Formula, Case, Method, Remark, Reactive adsorption energy relative to the gas-phase molecule (negative = exothermic) [eV]
SiHMe3 adsorbed on bare α-Al2O3(0001), "coverage 0.73 per nm², reacted: split into SiC2H7 (on Al and O) and CH3 (on Al), 1 Si-C bond opened", HSE06-D3//r2SCAN+rVV10, not checked against measurements; other products may be lower, -1.36
"tBuCOOH adsorbed on hydroxylated monoclinic HfO2(-111), with 2.3 terminal OH and 2.3 bridging OH per nm²", "coverage 0.76 per nm², reacted: split into C5H9O2 (on Hf) and H (on O), 1 O-H bond opened", rev-vdW-DF2//r2SCAN+rVV10, not checked against measurements; other products may be lower, -2.34
XeF₂ on an unpassivated rutile SnO₂(110) surface, "coverage 0.78 per nm², reacted: split into XeF (on O) and F (on Sn), 1 Xe-F bond opened", ωB97M-V//r2SCAN+rVV10, not checked against measurements; depends on the slab's thickness; other products may be lower, -2.30
AlMe2Cl adsorbed on α-cristobalite SiO2(101) with 4.9 Cl per nm², "coverage 0.61 per nm², reacted: split into AlCH3Cl2 (with Cl from the surface, on Cl) and CH3 (on Si), 1 Al-C bond opened", ωB97M-V//r2SCAN+rVV10, "not checked against measurements; counts from the monomer, though the vapour can be largely dimers; other products may be lower", -1.38
"tBuNH2 adsorbed on Si(100)-(2×1), with one Cl on each dimer atom", "coverage 0.85 per nm², reacted: its N on 1 Si, Cl came loose from the slab, and in the surface 1 Si-Cl bond opened", ωB97M-V//r2SCAN+rVV10, not checked against measurements; other products may be lower, -0.49
"SiBr₄ on unpassivated, bare Co(0001)", "coverage 1.19 per nm², reacted: split into SiBr (on Co) and 3 × Br (on Co), 3 Br-Si bonds opened", vdW-DF2, the same calculation in r2SCAN+rVV10 missed its lab check; other products may be lower, -2.84
"acetic acid adsorbed on hydroxylated wurtzite ZnO(0001), with 5.6 bridging OH per nm²", "coverage 0.92 per nm², reacted: split into C2H3O2 (on Zn) and H (on O), 1 O-H bond opened", HSE06-D3//r2SCAN+rVV10, not checked against measurements; the slab has an unscreened polarization field; other products may be lower, -2.22
SiH₃(NiPr₂) on fluorinated β-Ga₂O₃(010) (2.9 terminal F and 8.7 bridging F per nm²), "coverage 0.73 per nm², reacted: split into SiC6H16N (on F) and H (on Ga), 1 Si-H bond opened", rev-vdW-DF2//r2SCAN+rVV10, "not checked against measurements; the surface is metastable, as it has a lower form; other products may be lower", -1.90